Calculated properties

According to DFT-HSE06, Ba2SrInO [P4/mmm] has a D(E) averaged from about 0.2 eV below to about 0.2 eV above EF of 0.510 states/eV per atom, an isotropic shear modulus μ (Hill approximation) of 21.26 GPa, an aggregate Young's modulus Y (VRH) of 52.78 GPa, a single-crystal elastic constant C11 of 54.65 GPa, a single-crystal elastic constant C12 of 11.27 GPa and a single-crystal elastic constant C13 of 30.50 GPa.
According to rVV10, TaPtSSe3 [P3m1] has a D(E) averaged from about 0.2 eV below to about 0.2 eV above EF of 0.413 states/eV per atom, an isotropic shear modulus μ (Hill approximation) of 22.87 GPa, an aggregate Young's modulus Y (VRH) of 58.26 GPa, a single-crystal elastic constant C11 of 125.0 GPa, a single-crystal elastic constant C12 of 38.93 GPa and a single-crystal elastic constant C13 of 21.64 GPa.
According to LAK, ordered V3Al0.5Ga0.5 [Amm2] (at the lattice parameters of Ta6AlGa) has a D(E) averaged from about 0.2 eV below to about 0.2 eV above EF of 1.024 states/eV per atom.
At the DFT-r2SCAN level, Ti2InN [P63/mmc] (-1.6% uniaxial strain along [1-100]) shows a D(E) averaged from about 0.2 eV below to about 0.2 eV above EF of 0.496 states/eV per atom, a strain energy of 2.739 meV per atom and a uniaxial stress (tension positive) of -3.942 GPa.